Task: estimate the r²SCAN result for an O atom (bonded to 3 Ga; 2.76 Å from the defect) at an O vacancy holding one H (charge -1; as H on metal; the missing O was bonded to 3 Ga; nearest metals Ga at 2.0 Å, Ga at 2.2 Å, Ga at 2.2 Å, Ga at 3.4 Å and In at 3.5 Å) in a-InGaO (In:Ga = 1:5) (remark: such values missed their lab check; a learned potential made the glass; it may ionize in a larger cell; metals trap two of the electrons, and in HSE06 such forms are almost never as stable as charge +1).
Answer: NQCC C_Q for ¹⁷O 4.70 MHz and EFG asymmetry parameter η 0.62

Q: What does r²SCAN give for the vacancy–Sb complex (V(Ge)–Sb(Ge)) in diamond-cubic germanium [Fd-3m] (global-minimum configuration found for each charge state)?
A: The minimum principal component of the elastic dipole tensor for q = 0 (positive = expansive) is -11.5 eV, the P2 (q = 0), elastic dipole tensor eigenvalue with P1 ≤ P2 ≤ P3 (positive for expansion) is -2.3 eV and the largest principal value of the elastic dipole tensor in charge state 0 (positive for lattice expansion) is 2.5 eV.

Task: estimate the r2SCAN+rVV10 on rev-vdW-DF2 geometries result for an ordered monolayer of C6H6O (R-OH → RO* + H*, R = phenyl, H* on a surface anion) on unfunctionalized RuO2(110) (surface density 3.4 molecules per nm², 2 in each cell) (remark: this kind of calculation missed its lab check; r2SCAN+rVV10's magnetism here may be an artefact; such changes were mostly too negative; without spin, though the layer may be magnetic).
Answer: overlayer-induced change in work function ΔW -0.78 eV

Task: estimate the PBEsol ΔSCF on r2SCAN+rVV10 geometries result for a C atom (in C4H13N2OSn; bonded to 3 H and N; one of 4 alike) of the adsorbed product of the step O-Sn(NMe2)3* + H2O → O-Sn(NMe2)2(OH)* + HNMe2 (earlier: Sn(NMe2)4 binds at O-H and loses NMe2 as HNMe2) on hydroxylated bixbyite In2O3(111) surface with 3.4 bridging OH groups per nm² (areal coverage of 0.56 per square nanometer) (remark: its lab check passed, but had no case like this; the product may have lower forms).
Answer: BE(C 1s) relative to E_vac of the surface prior to adsorption (single-line experimental calibration) 289.72 eV